Computed values

crystal; symmetry; theory; remark; Al6P5N–B6P5N mixing energy (P31m endmembers as reference) [meV atom⁻¹]
AlB5P5N; P31m; PBEsol+D3; doubtful: it includes the strain energy of another functional's geometry; 121.9